Simulation summary

orthorhombic TaNb3Ir5 (space group Imm2) by DFT (r2SCAN) → formation energy -0.58 eV per atom
chalcopyrite MgGeP2, Bi_Mg, 1-in-10 replacement by r2SCAN+D3(BJ)-ATM → net spin moment of the cell 0.931 μB, largest spin moment on one atom 0.167 μB